Simulation summary

With PBEsol ΔSCF on r2SCAN+rVV10 geometries, we obtain for an O atom (in O3; bonded to O, and to C of the surface) of reacted O3 (turned into CH3O3 (with CH3 from the slab, on Si)) on CH3-capped (101) facet of SiO2 in the α-cristobalite phase with 4.9 Si–CH3 bonds per nm² (adsorbate coverage of 0.61 per nm²) (remark: its lab check passed, but had no case like this; other products may be lower; less sure, as electrons probably drifted into a level that the hole pulls down) an O 1s core-level binding energy (CLBE, from the surface's pre-adsorption vacuum level, aligned to one measured peak) of 539.03 eV and an O 1s BE shift from the substrate signal of 2.23 eV.